First-principles data

vdW-DF2 gives a neutral As vacancy (VAs) (next to 4 In) in In$_5$Ga$_3$As$_8$ (#156) (32-site supercell) (remark: doubtful) a total spin moment m$_s$ of the cell of 0.073 Bohr magnetons and a largest single-site spin moment (m$_{max}$) of 0.005 Bohr magnetons.